Computed values

| compound | symmetry | system | method | vacuum work function [eV] |
|---|---|---|---|---|
| Mg4ZnIn3 | P4/mmm | (103) surface | r2SCAN+rVV10 | 3.89 |